Calculated properties

C_O-H complex near the a-Al2O3/a-InGa3Zn2O8 interface, d_int = 1.8 Å (in a-InGa3Zn2O8, from interface #1) by DFT-r2SCAN (remark: one site in one model; one charge is only metastable; the glass itself may hold the carrier; includes a wider rearrangement of the stack; its depth differs with its charge; the same calculation in HSE06 missed its lab check) -> transition level above valence band of amorphous InGa3Zn2O8 (+1/0) 1.76 eV
interstitial oxygen near the interface between amorphous HfO2 and the underlying amorphous InGa3Zn2O8, 0.7 Å inside a-HfO2 from interface 1, coordinated by 1 O (q = +2) or by 2 Hf and 2 Zn (q = -2) by DFT-HSE06 (remark: one site in one model; includes a wider rearrangement of the stack; not converged with the cell's size; this method missed its lab check) -> transition level above valence band of amorphous InGa3Zn2O8 (0/-2) 1.95 eV, transition level below conduction band of amorphous InGa3Zn2O8 (0/-2) 0.91 eV, transition level above valence band of amorphous HfO2 (0/-2) 1.39 eV, transition level below conduction band of amorphous HfO2 (0/-2) 4.16 eV